clean Pt(111), reaction Hf(OiPr)4 → Hf(OiPr)3* + OiPr* (Hf(OiPr)4 = tetraisopropoxohafnium), slab cell with a surface area of 1.67 nm²
functional: optB88-vdW//r²SCAN+rVV10
remark: not checked against measurements; its electronic state is in doubt
reaction energy before product desorption, relative to the separated reactants: -1.85 eV

clean W(110), reaction MoO2(acac)2 → C10H13MoO6* + H* (by C-H scission; MoO2(acac)2 = bis(acetylacetonato)dioxomolybdenum) at a full inhibitor layer of (dimethylamino)trimethylsilane (bound by SiMe3(NMe2) → SiC5H14N* + ½ H2; 2.0 per nm²), less one molecule per cell,, A = 1.48 nm², P = 10 Pa
functional: transition-state theory on optB88-vdW//r²SCAN+rVV10
remark: not checked against measurements; with estimated vibrations
log10 of the net turnover frequency in s⁻¹ at 150 °C, neglecting competing reactions: 4.2
log10 of the net turnover frequency in s⁻¹ at 250 °C, neglecting competing reactions: 4.1
log10 of the net turnover frequency in s⁻¹ at 350 °C, neglecting competing reactions: 4.1

amorphous Si3N4 with 4.3 NH2 and 4.3 NH per nm², reaction N-H* + Ir(MeCp)(chd) → N-Ir(chd)* + MeCpH (Ir(MeCp)(chd) = (1,3-cyclohexadiene)(methylcyclopentadienyl)iridium), 1.16 nm² cell, gas at 10 Pa
functional: transition-state theory on rev-vdW-DF2//r²SCAN+rVV10
remark: this method missed its lab check on sticking probabilities; a higher saddle may lie on the way; its edge-sharing tetrahedra may be unusually reactive; one patch of a glass that a learned potential made; the slab has a lower form
E$_a$(from adsorbed state, 250 °C) in the Arrhenius rate law: 1.63 eV
log k (base 10, k in s⁻¹) for the surface reaction from the adsorbed state at 250 °C: -3.7
base-10 logarithm of the reactive sticking coefficient, 250 °C: -15.0

amorphous HfO2 with 6.7 OH per nm², reaction O-H* + HfCl4 → O-HfCl3* + HCl at a full inhibitor layer of 1,2,4-triazole (bound by triazole + OH* → C2H2N3* + H2O; 4.2 per nm²), less one molecule per cell,, 1.19 nm² cell
functional: ωB97M-V//r²SCAN+rVV10
remark: not checked against measurements; an unconfirmed saddle; one patch of a glass that a learned potential made
apparent barrier (transition state vs. separated reactants): -0.29 eV
activation energy from the adsorbed state: 1.23 eV
change in transition-state energy due to the inhibitor (inhibited − uninhibited, most favorable site on each): 1.31 eV

Si(100)(2×1) saturated with one NH$_2$/H pair per dimer (all NH$_2$ on one side of the row), reaction Si-H* + Ru(tmm)(CO)3 → Si-Ru(CO)3(tmm·H)* (Ru(tmm)(CO)3 = tricarbonyl(trimethylenemethane)ruthenium) at a full inhibitor layer of butanethiol (bound by BuSH + NH2* → C4H9S* + NH3; 3.4 per nm²), less one molecule per cell,, slab cell with a surface area of 1.18 nm²
functional: optB88-vdW//r²SCAN+rVV10
remark: not checked against measurements
reaction energy before product desorption, relative to the separated reactants: -0.29 eV

clean (001) surface of C54-type TiSi$_2$, reaction MoO2Cl2 → MoOCl2* + O* at a full inhibitor layer of ethanol (bound by EtOH → C2H5O* + H*; 5.1 per nm²), A = 1.57 nm², P = 10 Pa
functional: transition-state theory on optB88-vdW//r²SCAN+rVV10
remark: not checked against measurements; from a constrained structure, not a true saddle; the inhibitors move aside, over an unknown barrier; the slab has a lower form; the top may be a constrained point on the way into the layer; with estimated vibrations
E$_a$(from adsorbed state, 400 °C) in the Arrhenius rate law: 0.40 eV
log k (base 10, k in s⁻¹) for the surface reaction from the adsorbed state at 400 °C: 7.8
log10 of the rate constant of the reverse reaction in s⁻¹ at 400 °C: 1.9
log10 of the forward turnover frequency in s⁻¹ at 400 °C, neglecting the reverse reaction: -0.5

clean Cu(111), reaction HfCp(NMe2)3 → Hf(C5H5)(NMe2)2* + NMe2* (HfCp(NMe2)3 = (cyclopentadienyl)tris(dimethylamido)hafnium) at a full inhibitor layer of octylphosphonic acid (bound by OctPO3H2 → PC8H18O3* + ½ H2; 5.4 per nm²), slab cell with a surface area of 1.48 nm²
functional: r²SCAN+rVV10
remark: not checked against measurements; a structure isn't fully relaxed; a surface atom is drawn up, over an unknown barrier; from a constrained structure, not a true saddle; its electronic state is in doubt
apparent barrier (transition state vs. separated reactants): 3.84 eV
activation energy from the adsorbed state: 4.40 eV
change in transition-state energy due to the inhibitor (inhibited − uninhibited, most favorable site on each): 4.61 eV

bare Ru(10-10), reaction Ru(EtCp)2 → C14H17Ru* + H* (by C-H scission; Ru(EtCp)2 = bis(ethylcyclopentadienyl)ruthenium), 0.92 nm² cell
functional: r²SCAN+rVV10
remark: crowded by its periodic images; its electronic state is in doubt; r2SCAN+rVV10's magnetism here may be an artefact
d$_{TS}$(C–H) of the bond cleaved in the reaction: 1.52 Å
lower limit on the imaginary-mode wavenumber at the TS: 907 1/cm
ΔE$_{ZPE}$ of the transition state with respect to the isolated reactants: -0.38 eV

OH-terminated amorphous Al$_2$O$_3$ (7.2 OH nm⁻²), reaction O-H* + Ru(dmpd)2 → O-Ru(dmpd)* + Hdmpd (Ru(dmpd)2 = bis(2,4-dimethylpentadienyl)ruthenium), A = 2.22 nm², P = 10 Pa
functional: transition-state theory on optB88-vdW//r²SCAN+rVV10
remark: r2SCAN+rVV10 missed its lab check on sticking probabilities; a lower path may exist; one patch of a glass that a learned potential made; the saddle may be that of another motion; the slab has a lower form
log10 of the net turnover frequency in s⁻¹ at 150 °C, neglecting competing reactions: -2.2
log10 of the net turnover frequency in s⁻¹ at 250 °C, neglecting competing reactions: -1.7
log10 of the net turnover frequency in s⁻¹ at 350 °C, neglecting competing reactions: -1.7
log10 of the net turnover frequency in s⁻¹ at 450 °C, neglecting competing reactions: -1.7

clean tungsten-terminated WC(0001), reaction Ru(tmm)(CO)3 → Ru(tmm)(CO)2* + CO* (Ru(tmm)(CO)3 = tricarbonyl(trimethylenemethane)ruthenium) at a full inhibitor layer of (dimethylamino)trimethylsilane (bound by SiMe3(NMe2) → SiC4H12N* + CH3*; 1.1 per nm²), A = 0.88 nm², P = 10 Pa
functional: transition-state theory on r²SCAN+rVV10
remark: not checked against measurements; the product can fall back, so it assumes a further step that takes 1 s; with estimated vibrations
log10 of the net turnover frequency in s⁻¹ at 150 °C, neglecting competing reactions: 3.0
log10 of the net turnover frequency in s⁻¹ at 250 °C, neglecting competing reactions: 2.5
log10 of the net turnover frequency in s⁻¹ at 350 °C, neglecting competing reactions: 2.2

methylated a-SiO$_2$ (SiOCH model) with 2.8 Si-CH$_3$ and 1.4 OH per nm², reaction C3H9Si* + HNMe2 → C5H15NSi + H* (HNMe2 = dimethylamine) at a full inhibitor layer of (dimethylamino)trimethylsilane (bound by SiMe3(NMe2) + H* → SiC3H9* + C2H7N; 0.7 per nm²), slab cell with a surface area of 1.45 nm²
functional: r²SCAN+rVV10
remark: one patch of a glass that a learned potential made; the slab may have a lower form
transition-state Bader charge of the reacting O atom: -1.60 e
transition-state Bader charge of the reacting Si atom: 2.97 e
transition-state Bader charge of the reacting N atom: -1.36 e
transition-state Bader charge of the reacting H atom: 0.52 e

clean TiN(100), reaction RuCpEt(CO)2 → Ru(C5H5)Et(CO)* + CO* (RuCpEt(CO)2 = dicarbonyl(cyclopentadienyl)(ethyl)ruthenium) at a full inhibitor layer of bis(dimethylamino)dimethylsilane (bound by SiMe2(NMe2)2 → SiC4H12N* + C2H6N*; 1.1 per nm²), A = 1.78 nm², P = 10 Pa
functional: transition-state theory on optB88-vdW//r²SCAN+rVV10
remark: not checked against measurements; from a constrained structure, not a true saddle; its electronic state is in doubt; the product can fall back, so it assumes a further step that takes 1 s; with estimated vibrations
log10 of the net turnover frequency in s⁻¹ at 150 °C, neglecting competing reactions: -18.8
log10 of the net turnover frequency in s⁻¹ at 250 °C, neglecting competing reactions: -18.4
log10 of the net turnover frequency in s⁻¹ at 350 °C, neglecting competing reactions: -18.0

Si0.5Ge0.5(100)-(2×1), with one H on each dimer atom, reaction Ru(dmbd)(CO)3 → Ru(dmbd)(CO)2* + CO (Ru(dmbd)(CO)3 = tricarbonyl(2,3-dimethylbutadiene)ruthenium), 1.22 nm² cell, gas at 10 Pa
functional: transition-state theory on ωB97M-V//r²SCAN+rVV10
remark: r2SCAN+rVV10 missed its lab check on sticking probabilities; one random arrangement of the alloy; with estimated vibrations
log10 of the net turnover frequency in s⁻¹ at 150 °C, neglecting competing reactions: -12.7
log10 of the net turnover frequency in s⁻¹ at 250 °C, neglecting competing reactions: -10.3
log10 of the net turnover frequency in s⁻¹ at 350 °C, neglecting competing reactions: -8.7
log10 of the net turnover frequency in s⁻¹ at 450 °C, neglecting competing reactions: -7.5

Ru(0001) surface covered by disordered RuO$_2$ with 3.8 OH/nm² (Ru native-oxide model), reaction O-H* + Ta(NMe2)5 → O-Ta(NMe2)4* + HNMe2 (Ta(NMe2)5 = pentakis(dimethylamido)tantalum), A = 1.57 nm², P = 10 Pa
functional: transition-state theory on optB88-vdW//r²SCAN+rVV10
remark: not checked against measurements; its electronic state is in doubt; one patch of a glass that a learned potential made
log10 of the desorption rate constant of the gaseous product in s⁻¹ at 250 °C: 12.6

hydrogen-terminated germanium (100) (2×1, one hydrogen per dimer atom) compared to amorphous SiO$_2$ with 4.1 OH groups per square nanometer, initial uptake of AsH3 with no inhibitor, under 10 Pa of precursor
functional: transition-state theory on ωB97M-V//r²SCAN+rVV10 (no better than guessing on published processes)
remark: r2SCAN+rVV10 missed its lab check on sticking probabilities; first steps on ideal surfaces, not a film's selectivity; one patch of a glass that a learned potential made; the limits are for a further step that takes 1 s or no time; the slab has a lower form; this approach missed its lab check on selectivity; uptake on H-terminated Ge may be too low
lower limit of log₁₀[r$_{uptake}$(H-terminated Ge)/r$_{uptake}$(SiO$_2$)] at 400 °C: -0.6
lower limit of log₁₀[r$_{uptake}$(H-terminated Ge)/r$_{uptake}$(SiO$_2$)] at 500 °C: -0.4
lower limit of log₁₀[r$_{uptake}$(H-terminated Ge)/r$_{uptake}$(SiO$_2$)] at 600 °C: -0.3
upper bound on log10 of the ratio of the uptake rate on H-terminated Ge to that on SiO$_2$ at 400 °C: 2.8
upper bound on log10 of the ratio of the uptake rate on H-terminated Ge to that on SiO$_2$ at 500 °C: 2.5
upper bound on log10 of the ratio of the uptake rate on H-terminated Ge to that on SiO$_2$ at 600 °C: 2.2

hydroxyl-covered hexagonal La$_2$O$_3$(0001) (OH coverage 10.0 nm⁻²), reaction O-H* + HfCl4 → O-HfCl3* + HCl at a full inhibitor layer of aniline (bound by aniline + OH* → C6H6N* + H2O; 3.3 per nm²), slab cell with a surface area of 1.20 nm²
functional: optB88-vdW//r²SCAN+rVV10
remark: not checked against measurements; from a constrained structure, not a true saddle; the slab has a lower form; the surface has many forms, and lower ones may exist
apparent barrier (transition state vs. separated reactants): 0.46 eV
activation energy from the adsorbed state: 1.21 eV
change in transition-state energy due to the inhibitor (inhibited − uninhibited, most favorable site on each): 2.78 eV

Cu$_2$O(100) model of the Cu native oxide, with 5.6 bridging OH sites per nm², reaction O-[C6H11]* + Ru(EtCp)2 → O-Ru(EtCp)* + [C6H11]EtCp (Ru(EtCp)2 = bis(ethylcyclopentadienyl)ruthenium) at a full inhibitor layer of 3-hexyne (bound by hexyne + H* → C6H11*; 2.8 per nm²), slab cell with a surface area of 1.43 nm²
functional: optB88-vdW//r²SCAN+rVV10
remark: not checked against measurements; from a constrained structure, not a true saddle
apparent barrier (transition state vs. separated reactants): 4.12 eV
activation energy from the adsorbed state: 5.06 eV

ZnO(0001) (wurtzite, hydroxylated, bridging OH 5.6/nm²), reaction MoO2Cl2 → MoO2Cl* + Cl* at a full inhibitor layer of aniline (bound by aniline + OH* → C6H6N* + H2O; 4.9 per nm²), less one molecule per cell,, A = 1.44 nm², P = 10 Pa
functional: transition-state theory on rev-vdW-DF2//r²SCAN+rVV10
remark: not checked against measurements; from a constrained structure, not a true saddle; the polar slab has an unscreened field; the top may be a constrained point on the way into the layer; the top of the way in, as none of the reaction's own was located; with estimated vibrations
log k (base 10, k in s⁻¹) for the surface reaction from the adsorbed state at 400 °C: 9.2

wz-CoO(0001) with 5.7 bridging OH nm⁻², as a model of the native oxide on cobalt, reaction C4H9S* + H2O → BuSH + OH* at a full inhibitor layer of butanethiol (bound by BuSH + OH* → C4H9S* + H2O; 5.7 per nm²), slab cell with a surface area of 1.40 nm²
functional: r²SCAN+rVV10
remark: this method missed its lab check on layers' densities and losses; includes a rearrangement of the surface
activation energy from the adsorbed state: 0.33 eV

native oxide of tungsten, modeled as amorphous WO$_3$ with 4.1 OH per nm², reaction Si(nPr)(OMe)3 → Si(nPr)(OMe)2* + OMe* (Si(nPr)(OMe)3 = trimethoxy(propyl)silane), A = 1.46 nm², P = 10 Pa
functional: transition-state theory on HSE06-D3(BJ)//r²SCAN+rVV10
remark: r2SCAN+rVV10 missed its lab check on sticking probabilities; a higher saddle may lie on the way; an unconfirmed saddle; from a constrained structure, not a true saddle; one patch of a glass that a learned potential made; with estimated vibrations
log k (base 10, k in s⁻¹) for the surface reaction from the adsorbed state at 250 °C: 1.3

amorphous MoO$_3$ with 4.1 × 10¹⁴ OH/cm² (model of Mo native oxide), tricarbonyl(trimethylenemethane)ruthenium adsorbed on a full inhibitor layer of aniline (bound by aniline + OH* → C6H6N* + H2O; 2.7 per nm²), A = 1.46 nm², P = 10 Pa
functional: transition-state theory on HSE06-D3(BJ)//r²SCAN+rVV10
remark: not checked against measurements; one patch of a glass that a learned potential made; with estimated vibrations
log10(equilibrium coverage) of the molecularly adsorbed species at 250 °C, as a fraction of sites and with reactions neglected: -6.1

clean Mo(110), reaction Mo(PhEt)2 → C16H19Mo* + H* (by C-H scission; Mo(PhEt)2 = bis(ethylbenzene)molybdenum) at a full inhibitor layer of butylphosphonic acid (bound by BuPO3H2 → PC4H10O3* + ½ H2; 5.9 per nm²), less one molecule per cell,, A = 1.54 nm², P = 10 Pa
functional: transition-state theory on rev-vdW-DF2//r²SCAN+rVV10
remark: not checked against measurements; a structure isn't fully relaxed; from a constrained structure, not a true saddle; the reference layer relaxed to a lower form; with estimated vibrations
log k (base 10, k in s⁻¹) for the surface reaction from the adsorbed state at 250 °C: -35.2